Q: What does LDA give for NbTaS4 [P2/m] (at 1 GPa)?
A: The volume per atom is 17.5 Å3/atom.